DFT results

Y2Fe3RuGe4 [#21]
functional: MACE-MPA-0 (machine-learned potential)
mean atomic volume: 16.5 Å³/atom

Fe6Al2O [#225], spins parallel
functional: AM05
average DOS within approximately ±0.2 eV of the Fermi level: 1.235 states/eV per atom
electron spin polarization in an energy window around EF: -33.38 %
largest on-site spin moment: 1.279 μB

In2AlSb3 [Cmcm]
functional: LDA+SOC
average DOS within approximately ±0.4 eV of the Fermi level: 0.429 states/eV per atom

magnesium tantalate (MgTa2O6) [#136], -4.5% biaxial strain in the (001) plane
functional: HSE06
perpendicular strain ε⊥ along the (001) normal: 3.281 %

antimony sulfide (Sb2S3) [#167]
functional: r2SCAN
cell parameter a: 7.554 angstrom
length of lattice vector c: 17.08 angstrom
density ρ: 4.011 g cm⁻³
average nearest-neighbor distance ⟨dNN⟩: 2.561 angstrom
experiment: Sb2S3 (Pnma): density = 4.562 g/cm³

CuHgTlTe3 [#8], on the lattice of CuHgInTe3
functional: r2SCAN
Voigt–Reuss–Hill shear modulus: 16.27 GPa
Hill-averaged Young's modulus: 43.79 GPa
ν_VRH: 0.346
longitudinal sound speed in the polycrystalline material: 3.061 km/s
polycrystalline shear wave velocity: 1.486 km/s
Debye temperature from elastic constants: 156.6 K

SrZrO3 [Cmcm]
functional: r2SCAN
cell parameter a: 8.184 angstrom
b lattice parameter: 8.277 angstrom
length of lattice vector c: 8.247 angstrom
density ρ: 5.394 g cm⁻³
average nearest-neighbor distance ⟨dNN⟩: 2.197 angstrom
experiment: SrZrO3 (Pnma): density = 5.48 g/cm³

Mn2SSe2 [#166]
functional: r2SCAN+rVV10
total magnetic moment per atom: 1.60 Bohr magnetons per atom

Pt4CoNi [#129]
functional: EAM (force field)
mean atomic volume: 13.5 Å³/atom

VSn3Se5Te3 [#156]
functional: r2SCAN+rVV10
formation energy per atom: -0.37 eV per atom

C2H8N6NiS2 [#14], at 1 GPa
functional: optB88-vdW
theoretical Eg: 1.54 eV

Mg3Cd2ZnTe6 [P-4m2], +0.5% uniaxial strain along [001]
functional: HSE06
average strain perpendicular to the loading direction: -0.197 %

ordered LiSrAs0.75P0.25 [#6], at 2 GPa
functional: mBJ
direction-averaged hole mass mh (harmonic mean): 0.418 m₀

CrAu6In [P4/mmm], no spin
functional: PBEsol
mean atomic volume: 16.9 Å³/atom

TiCoPtZn [#216], on the lattice of TiCoNiZn
functional: HSEsol
theoretical Eg: 0.00 eV

CaMgV4O10 [#38]
functional: Hartree-Fock
theoretical Eg: 14.15 eV

VSn2S4Se2 [#12]
functional: rVV10
total magnetic moment per atom: 0.11 Bohr magnetons per atom

copper aluminate spinel
functional: PBEsol+D3(BJ)
total magnetic moment per atom: 0.14 Bohr magnetons per atom

Hf4Pt3Au [#6]
functional: SevenNet-0 (machine-learned potential)
mean atomic volume: 19.2 Å³/atom

D019 Ni3In, at 16 GPa
functional: HSE06
average DOS within approximately ±0.2 eV of the Fermi level: 0.373 states/eV per atom
electron spin polarization in an energy window around EF: -27.43 %
largest on-site spin moment: 0.613 μB

CoNi3Ge2 [#99], on the lattice of PtNi3Ge2
functional: WC
total magnetic moment per atom: 0.07 Bohr magnetons per atom

CsAlS2 [#15], -0.75% uniaxial strain along [010]
functional: HSE06
effective mass of electrons: 0.33 m₀

Rh3Co13 [#35], +2% biaxial strain in the (010) plane, other dimensions held
functional: PBEsol
remark: doubtful
strain energy: 14.61 meV/atom

Ni3Cu3Ga2 [Pmmm], +3% biaxial strain in the (010) plane
functional: PET-OMat-S (machine-learned potential)
mean atomic volume: 12.2 Å³/atom